According to r2SCAN+rVV10, antipolar orthorhombic (Pbca) Hf0.5Zr0.5O2 with Gd on 12.5% of the cation sites and compensating vacancies on 3.12% of the O sites (clamped to the polar phase's (111) plane at -2% biaxial strain, in its own lowest orientation, one quasi-random Hf14Zr14Gd4O62 cell) has an ECN of O of 3.4 and a mean bond length at O sites of 2.137 Å.
According to DFT (PBEsol), the band of the skeletal bend at OH bonded to Ga and In (mixed with the skeletal bend at C bonded to three C and N; In-O stretch of OH bonded to Ga and In; one mode per cell) at the reacting site before the step O-SiH2(NHtBu)* + H2O → O-SiH2(OH)* + tBuNH2 (earlier: SiH2(NHtBu)2 binds at O-H and loses NHtBu as tBuNH2) on amorphous InGaZnO4 surface carrying 6.9 × 10¹⁴ OH/cm² (1.2 nm² cell) (remark: not checked against measurements; one small patch, and a learned potential made the glass; less sure, as it couples to atoms that were held; rough, from few k-points) has a sum of the two in-plane components of the infrared intensity per cell of 14 km/mol.
At the r2SCAN ΔSCF on r2SCAN+rVV10 geometries level, a surface As atom (bonded to Ga, and to N of the adsorbate; 0.1 Å above the adsorbate-free surface's top heavy atom) beside reacted NF3 (split into FN (on As and Ga) and 2 × F (on Ga)) on bare GaAs(110) (coverage 0.74 per nm²) (remark: its lab check passed, but had no case like this; other products may be lower) shows an As 3d5/2 core-level shift excluding final-state screening, relative to the same line of the substrate of 1.01 eV.
According to rev-vdW-DF2, Cl at a subsurface interstitial site of Ta(110) (1.6 Cl atoms/nm², most stable site up to 2.15 Å deep) (remark: a host atom moved far off its site) has a vibrational wavenumber of Cl in the frozen host (lowest of its three modes) of 204 cm⁻¹, a frequency ν of the second stiffest of the three localized Cl modes with the host held fixed of 243 cm⁻¹ and a highest of the three Cl normal-mode frequencies in a rigid host of 399 cm⁻¹.
At the harmonic transition-state theory on rev-vdW-DF2 level, the surface dissociation step COH* + * → CO* + H* on Si/Ti-terminated Ti5Si3(0001) (remark: this method missed its lab check on barriers; the program warned about an electronic state) shows a log10 of the rate constant of the forward reaction in s⁻¹ at 200 °C of 11.7, a log10 of the rate constant of the forward reaction in s⁻¹ at 300 °C of 12.0, a log10 of the rate constant of the forward reaction in s⁻¹ at 400 °C of 12.2 and a log10 of the backward rate constant in site⁻¹ s⁻¹ at 300 °C and unit coverages of -6.8.
According to r2SCAN-D4//ωB97X-D3(BJ), the gas-phase ion-pair formation e⁻ + RhCp(CO)(thf) → RhCp(thf)⁻ (as loosely held pieces) + CO⁺ + e⁻ (thf: tetrahydrofuran) (remark: not checked against measurements; a ground state's spin is unsure) has a 0 K thermochemical limit for the reaction of 16.16 eV.
According to RPBE on r2SCAN geometries, interstitial Mn in Ti2CN [I41/amd] (an ordered alloy) (remark: not checked against measurements) has a dissolution energy of Mn, referenced to bulk Mn of 6.16 eV.
At the optB86b-vdW level, a bilayer of ZrSSe (S-Zr-Se from the bottom) in AbC AcB stacking (sites lettered from the bottom, anions in capitals) (remark: not checked against measurements) shows an Ev vs. top-surface vacuum level of -5.930 eV and a CBM vs. vacuum (top surface) of -5.351 eV.
At the rev-vdW-DF2 level, the loss of one H atom from adsorbed BH3 to the Ru(0001) surface, leaving BH2* and H*, at a fluorine precoverage of 11.8 atoms per nm² (1.02 nm² cell) (remark: not checked against measurements) shows a surface reaction energy ΔE, each adsorbate in its own cell of 0.22 eV.
According to DFT (r2SCAN), an O atom (bonded to 3 Ga; 2.69 Å from the defect) at an O vacancy holding two H (charge +2; as one H on metal and a hydroxyl; the missing O was bonded to 2 Ga and 1 Zn; nearest metals Ga at 1.8 Å, Ga at 2.1 Å, Zn at 2.5 Å, Ga at 2.9 Å and Ga at 3.1 Å) in a-GaZnO (Ga:Zn = 5:1) (remark: not checked against measurements; a learned potential made the glass; without the cell's charged background, about 0.2 eV higher per unit of positive charge; with the core hole its sign may differ) has an initial-state ΔBE(O 1s) vs. the O mean in the defect-free film of 0.67 eV and an initial-state ΔBE(O 1s) vs. the same atom without the defect of 0.35 eV.
At the DD-PBE0 on HSE06 geometries level, the (Ca_Al–Zr_Al) defect complex in aluminum nitride (AlN) (charge -1, spin 1/2, about Cs symmetry, nucleus: Al with 4 N at 1.84 to 1.90 Å, 3.21 Å from the atom with the most spin, mean of 2 alike) (remark: the sign means little, as η is near 1) shows a ²⁷Al CQ of 2.26 MHz.
According to DFT (r2SCAN), the (Be_In–O_P) defect complex in indium(III) phosphide (InP) (charge +2, Cs symmetry, local vibrational mode: the 3rd highest of 8 found about its light atoms, an asymmetric P-Be-P stretch) has a fractional contribution of the defect's beryllium atom to the kinetic energy of the mode of 0.82, a mode KE fraction on one P at 2.16 Å from defect Be (higher of 2 values) of 0.09, a lesser of the fractional contributions to the mode kinetic energy from the 2 P neighbours 2.16 Å away from the Be of the defect of 0.09 and a displacement angle θ relative to ⟨110⟩ (defect Be) of 0 degrees.